| Crystal | Space group | System | Method | Remark | Result |
|---|---|---|---|---|---|
| CH$_3$CH(ads) → CH$_3$C(ads) + H(ads) on tetragonal MoSi$_2$(110) (Mo/Si termination) | - | - | harmonic transition-state theory on optB88-vdW//rev-vdW-DF2 | the same calculation in rev-vdW-DF2 missed its lab check on barriers | log10(k$_f$/s⁻¹) at 200 °C 12.3; log10(k$_f$/s⁻¹) at 300 °C 12.5; log10(k$_f$/s⁻¹) at 400 °C 12.6; common logarithm of the rate constant of the back reaction in s⁻¹ per site, at 300 °C and unit coverages 6.2 |
| surface dissociation step Ti(NH$_2$)Br$_3$* + * → Ti(NH)Br$_3$* + H* on N/Ti-terminated TiN(100) | - | - | harmonic transition-state theory on optB88-vdW//rev-vdW-DF2 | the same calculation in rev-vdW-DF2 missed its lab check on barriers | log10(k$_f$/s⁻¹) at 200 °C -0.5; log10(k$_f$/s⁻¹) at 300 °C 1.9; log10(k$_f$/s⁻¹) at 400 °C 3.5; common logarithm of the rate constant of the back reaction in s⁻¹ per site, at 300 °C and unit coverages 6.4 |
| electron-impact ion-pair formation from gas-phase AlCl3(CO) producing AlCl3⁻ and CO⁺ | - | - | B2GP-PLYP-D3(BJ)//ωB97X-D3(BJ) | not checked against measurements | thermochemical threshold E$_{th}$(0 K) 13.22 eV |
| cubic Rh | Fm$\bar{3}$m | Cl$_\text{i}$ migration, exposed to Cl$_2$ at 1 bar, extrapolated from infinite dilution, ignoring compound formation | RPBE + harmonic transition-state theory on rescaled r2SCAN geometries and vibrations | not checked against measurements; the small cell strains the interstitial, raising its energy; the small cell strains the saddle, raising its energy | log10 P (permeability in atoms/m/s, T = 100 °C) -71.7; log10 P (permeability in atoms/m/s, T = 400 °C) -31.9; log10 P (permeability in atoms/m/s, T = 800 °C) -13.4 |
| CH$_2$NCHC(CH$_2$)O* + O* → CH$_2$C(O)CHNCH* + OH* on Cu(111) | - | - | rev-vdW-DF2 | not checked against measurements | surface reaction energy ΔE, each adsorbate in its own cell 0.19 eV |
| [AuBr$_3$(H$_2$O)] (solvent: water) | - | singlet, square-planar structure | ωB97M-V/SMD//B3LYP-D4 with 12 explicit outer waters | - | total IAO charge of the explicit outer hydration shell 0.16 e |
| orthorhombic Al$_2$Ti | Cmmm | titanium self-interstitial (Ti$_\text{i}$), a < b setting | PBEsol + transition-state theory with r2SCAN vibrations | the same calculation in r2SCAN missed its lab check on diffusion in compounds; a lower path may exist | log10(D$_{defect}$,a / cm² s⁻¹) at 300 °C -11.9 |
| hexagonal Ru | P6$_3$/mmc | cleavage along a (0001) plane doped with Al at Ru sites, Γ_Al = 3.95 nm⁻² (1 per 4 primitive 2D cells), cell charge q = 0, cleaved between atomic planes spaced by 2.13 Å | r2SCAN | - | normal traction T$_n$ at rigid opening δ = 2.2 Å 6.80 GPa |